compound & space group & system & method & result \\
\hline
Sn$_3$S$_2$Se$_2$Te$_2$ & P3m1 & on the lattice of Pt3S2Se2Te2 & TASK & density of electronic states g(E) within roughly 0.2 eV on either side of the Fermi level 0.177 states/eV per atom \\
H$_4$MnAs$_3$NS$_6$ & R3 & - & TASK & maximum site-projected spin moment 4.554 Bohr magnetons \\